{"compound": "reaction [MgF(H₂O)₅]⁺(aq) ⇌ [MgF(OH)(H₂O)₄](aq) + H⁺(aq)", "method": "PBE0-D3(BJ)/SMD//B3LYP-D4 with no outer waters and a literature proton hydration energy", "remark": "the same calculation in ωB97M-V/SMD missed its lab check; the method's mean absolute error on like measurements is 4.1 log units", "dissociation constant (pKa, 25 °C)": 16.2}
{"compound": "loss of H⁺ from [Ru(NH₃)₄(H₂O)₂]²⁺ to form [Ru(NH₃)₄(OH)(H₂O)]⁺ in aqueous solution", "method": "PBE0-D3(BJ)/SMD//B3LYP-D4 with no outer waters and a literature proton hydration energy", "remark": "the same calculation in ωB97M-V/SMD missed its lab check; the method's mean absolute error on like measurements is 4.1 log units", "dissociation constant (pKa, 25 °C)": 16.0}
{"compound": "reaction [Zn(C₂H₇O₇P₂)(H₂O)₄]⁺(aq) ⇌ [Zn(C₂H₆O₇P₂)(H₂O)₄](aq) + H⁺(aq)", "system": "ligand, in any protonation state: 1-hydroxyethane-1,1-diphosphonate", "method": "LC-ωPBE-D3(BJ)/SMD//B3LYP-D4 with no outer waters and a literature proton hydration energy", "remark": "the same calculation in ωB97M-V/SMD missed its lab check; the method's mean absolute error on like measurements is 4.1 log units", "dissociation constant (pKa, 25 °C)": 0.4}
{"compound": "Ti(H₃SiO₄)(OH)₃(H₂O)₂(aq) = TiO(H₃SiO₄)(OH)₂⁻ + 2 H₂O + H⁺", "system": "ligand, in any protonation state: silicate", "method": "ωB97M-V/C-PCM//B3LYP-D4 with no outer waters and a literature proton hydration energy", "remark": "the same calculation in ωB97M-V/SMD missed its lab check", "dissociation constant (pKa, 25 °C)": 4.3}
{"compound": "reaction [WF₆(OH)]⁻(aq) ⇌ [WOF₆]²⁻(aq) + H⁺(aq)", "method": "ωB97M-V/SMD//B3LYP-D4 with no outer waters and a literature proton hydration energy", "remark": "this method missed its lab check; the method's mean absolute error on like measurements is 4.1 log units", "dissociation constant (pKa, 25 °C)": -8.5, "standard Gibbs energy of reaction (Δ_rG°) at 25 °C [kJ mol⁻¹]": -48.6}
{"compound": "aqueous equilibrium C10H14N2O8²⁻ ⇌ C10H13N2O8³⁻ + H⁺", "system": "ligand, in any protonation state: ethylenediaminetetraacetate", "method": "LC-ωPBE-D3(BJ)/SMD//B3LYP-D4 with no outer waters and a literature proton hydration energy", "remark": "the same calculation in ωB97M-V/SMD missed its lab check; the method's mean absolute error on like measurements is 3.8 log units", "dissociation constant (pKa, 25 °C)": 13.9}
{"compound": "acid dissociation [Au(OH)₃(H₂O)] ⇌ [Au(OH)₄]⁻ + H⁺ in water", "method": "PBE0-D3(BJ)/SMD//B3LYP-D4 with no outer waters and a literature proton hydration energy", "remark": "the same calculation in ωB97M-V/SMD missed its lab check; the method's mean absolute error on like measurements is 4.1 log units", "dissociation constant (pKa, 25 °C)": 3.8}
{"compound": "aqueous-phase deprotonation step [MoO(O₂)₂(H₂O)₂] → [MoO(O₂)₂(OH)]⁻ + H₂O + H⁺", "system": "ligand, in any protonation state: peroxide", "method": "PBE0-D3(BJ)/SMD//B3LYP-D4 with no outer waters and a literature proton hydration energy", "remark": "the same calculation in ωB97M-V/SMD missed its lab check; the method's mean absolute error on like measurements is 4.1 log units", "dissociation constant (pKa, 25 °C)": -3.1}